Calculated properties

Cl1 La1 Te1 (space group P4/nmm), uniaxial [110] strain of -3.6% by SCAN → effective mass of electrons 0.42 m₀
Ge1 O6 Si1 Zr1 (space group P2) by r2SCAN meta-GGA → effective mass of electrons 0.69 m₀
SnMoO₅ (tin molybdenum oxide) (space group P2₁/m), biaxial ε∥ = +0.8%, (001) plane by DFT-LDA (remark: doubtful: the k-points may have missed a band edge, or a crossing of bands) → effective mass of electrons 2.88 m₀
CsNaH₂ (cesium sodium hydride) (space group R-3m) by DFT-LDA → effective mass of electrons 0.49 m₀
β-NaFeO2-type MgSiN₂, applied [001]–[010] shear of +2.4% by WC → effective mass of electrons 0.35 m₀
H6 Li1 Na1 Si1 (space group F-43m) by DFT (PBEsol) → effective mass of electrons 0.47 m₀
Ge1 Hf4 O16 Si2 Sn1 (space group P-4m2), biaxial ε∥ = +0.75%, (001) plane by DFT (PBE) → effective mass of electrons 0.69 m₀
As1 Bi3 O7 (space group P-1), biaxial ε∥ = +0.5%, (001) plane by DFT-LDA → effective mass of electrons 0.89 m₀
O4 Si1 Ti1 (space group Cmmm) by DFT-LDA → effective mass of electrons 0.82 m₀
Ge3SiO8 (space group Cmmm), +1% biaxial strain in the (001) plane by r2SCAN meta-GGA → effective mass of electrons 0.31 m₀
KBe2BO3F2 (space group R32), at 10 GPa by r2SCAN meta-GGA (remark: doubtful) → effective mass of electrons 0.58 m₀
O8 P4 Zr7 (space group P-1) by DFT (PBE) → effective mass of electrons 1.15 m₀
GeHf2N4 (space group R3m) by DFT-LDA → effective mass of electrons 0.18 m₀
AgCu₃O₂ (silver copper oxide) (space group Cmce), biaxial ε∥ = +1%, (001) plane by DFT-LDA → effective mass of electrons 0.84 m₀
SnZnSi2O6 (space group C2/c), +2.25% biaxial strain in the (100) plane, other dimensions held by rSCAN → effective mass of electrons 1.13 m₀
BaCl2 (space group Pnma), on the lattice of BaBr2 by DFT (PBEsol) → effective mass of electrons 0.39 m₀